Y2MgF8 in C2/m, -1.5% [010] uniaxial strain by DFT-PBEsol => volume 12.8 Å^3/atom